compound  symmetry  system  theory  remark  result
CsCl-type CoSi  Pm-3m  Au on the Co site (Au_Co), 1 in 16  r2SCAN meta-GGA  -  density of states within about 0.4 eV of the Fermi level 0.480 states/eV per atom; spin polarisation near the Fermi level -57.16 %; net spin moment of the cell 12.77 μB; largest spin moment on one atom 0.998 μB
AgPt9Mg2  P4/mmm  -  SOGGA11  -  density of states within about 0.4 eV of the Fermi level 0.781 states/eV per atom
Ni5CuSb2  I4/mmm  -  DFT-LDA  -  density of states within about 0.4 eV of the Fermi level 0.798 states/eV per atom
Sn2Ni8Sb  Immm  -  r2SCAN+rVV10  -  density of states within about 0.4 eV of the Fermi level 0.749 states/eV per atom
Ga2Mo3TiC2  P3m1  neutral vacancy on the Ga sublattice (V_Ga) (next to 6 Ga and 6 Mo), 32-atom cell  r2SCAN+SOC  -  density of states within about 0.4 eV of the Fermi level 0.460 states/eV per atom
PtAu2Zn  P4mm  Cu substituting for Zn, 1 in 8  GGA-PBEsol  -  density of states within about 0.4 eV of the Fermi level 0.303 states/eV per atom
MgV6P4  P-6m2  -  GGA-PBEsol  -  density of states within about 0.4 eV of the Fermi level 0.813 states/eV per atom
MnWO4  P-1  neutral W vacancy, 36-atom cell  r2SCAN meta-GGA  -  density of states within about 0.4 eV of the Fermi level 0.085 states/eV per atom; spin polarisation near the Fermi level 79.42 %; net spin moment of the cell 2 μB; largest spin moment on one atom 4.406 μB
MoNbTa2Se8  Imm2  -  rVV10  -  density of states within about 0.4 eV of the Fermi level 0.641 states/eV per atom
SnCu2Te3  Cm  Ir on the Sn site (Ir_Sn), 1 in 5  r2SCAN meta-GGA  -  density of states within about 0.4 eV of the Fermi level 0.272 states/eV per atom
Ni2PdS4  I41/amd  Co on the Ni site (Co_Ni), 1 in 8  r2SCAN meta-GGA  -  density of states within about 0.4 eV of the Fermi level 0.468 states/eV per atom
Sn2Fe  I4/mcm  Nb on the Fe site (Nb_Fe), 25% Nb  r2SCAN meta-GGA  not the ground state  density of states within about 0.4 eV of the Fermi level 0.550 states/eV per atom; spin polarisation near the Fermi level -5.43 %; net spin moment of the cell 6.054 μB; largest spin moment on one atom 2.621 μB
MoSnS3Se  C2/m  -  r2SCAN meta-GGA  -  density of states within about 0.4 eV of the Fermi level 0.403 states/eV per atom
GaCu3TiTa  Amm2  -  optB86b-vdW  -  density of states within about 0.4 eV of the Fermi level 0.938 states/eV per atom
SrMg2Sn2  P4/nmm  neutral Mg vacancy (4-fold site), 30-atom cell  HISS  -  density of states within about 0.4 eV of the Fermi level 0.253 states/eV per atom
Ru2BaO6  P-31m  Cl on the O site (Cl_O), 16.7% Cl  GGA-PBEsol  doubtful: the average over energy may be far from the value at the Fermi level itself, and can even change the other way  density of states within about 0.4 eV of the Fermi level 0.591 states/eV per atom
MoTi2C2Si  P-6m2  neutral vacancy on the Ti sublattice (V_Ti) (3-fold site), 48-atom cell  HSE06 hybrid DFT  -  density of states within about 0.4 eV of the Fermi level 0.302 states/eV per atom
Pt2Si  P31m  Pb on the Si site (Pb_Si) (9-fold site), 1 in 9  HSE12s  -  density of states within about 0.4 eV of the Fermi level 0.140 states/eV per atom
NiHf4Si  P4/mcc  Cu on the Ni site (Cu_Ni), 1 in 4  r2SCAN+rVV10  -  density of states within about 0.4 eV of the Fermi level 0.897 states/eV per atom
Mo10Ta  C2/m  neutral antisite Ta on the Mo sublattice (Ta_Mo) (site 3 of 5), 33-atom cell  GGA-PBEsol  -  density of states within about 0.4 eV of the Fermi level 0.564 states/eV per atom
W2BC2  Imm2  -  revTPSS  -  density of states within about 0.4 eV of the Fermi level 0.430 states/eV per atom
Fe3Tl2S4  C2/m  neutral vacancy on the Fe sublattice (V_Fe) (site 1 of 2), 36-atom cell  r2SCAN+rVV10  -  density of states within about 0.4 eV of the Fermi level 0.442 states/eV per atom; spin polarisation near the Fermi level 9.47 %; net spin moment of the cell 39.99 μB; largest spin moment on one atom 3.334 μB
ZrCo2Si2  I4/mmm  Bi on the Zr site (Bi_Zr), 1 in 5  rev-vdW-DF2  -  density of states within about 0.4 eV of the Fermi level 0.607 states/eV per atom
FeV4S4  I4/m  -  GGA-PBEsol  -  density of states within about 0.4 eV of the Fermi level 0.716 states/eV per atom; spin polarisation near the Fermi level -3.69 %; largest spin moment on one atom 1.818 μB; energy of mixing from V5S4 and Fe5S4 in the I4/m structure -26.90 meV/atom
Al4Ni3Ru3Nb2  P1  neutral antisite Ru on the Ni sublattice (Ru_Ni) (site 2 of 3), 36-atom cell  r2SCAN+rVV10  -  density of states within about 0.4 eV of the Fermi level 0.493 states/eV per atom
Co8V  I4/mmm  neutral vacancy on the Co sublattice (v_Co) (next to 11 Co and 1 V), 27-atom cell  r2SCAN+rVV10  doubtful  density of states within about 0.4 eV of the Fermi level 0.787 states/eV per atom; spin polarisation near the Fermi level -59.25 %; net spin moment of the cell 33.42 μB; largest spin moment on one atom 1.826 μB
SnPdNiHf  F-43m  -  r2SCAN+rVV10  -  density of states within about 0.4 eV of the Fermi level 0.443 states/eV per atom; energy of mixing from HfPd2Sn and HfNi2Sn in the Fm-3m structure 39.54 meV/atom
Ba2MgAg7  P-4m2  neutral Mg-on-Ag antisite (site 4 of 5), 30-atom cell  r2SCAN meta-GGA  -  density of states within about 0.4 eV of the Fermi level 0.411 states/eV per atom
NiAs-type CuSn  -  In on the Sn site (In_Sn), 25% In  DFT-LDA  -  density of states within about 0.4 eV of the Fermi level 0.315 states/eV per atom
Bi3AuNi  P21/m  -  DFT-LDA  -  density of states within about 0.4 eV of the Fermi level 0.443 states/eV per atom
ordered Sn0.5Ge2.5C  Cm  Al on the C site (Al_C) (next to 2 Ge and 2 Sn), 1 in 8  GGA-PBEsol  doubtful: it relaxed to a cell whose proportions differ from the given one's by over 8%  density of states within about 0.4 eV of the Fermi level 0.147 states/eV per atom
Al4CuNi2Pt  Pmmm  Mn on the Ni site (Mn_Ni) (site 2 of 2), 1 in 8  GGA-PBEsol  -  density of states within about 0.4 eV of the Fermi level 0.358 states/eV per atom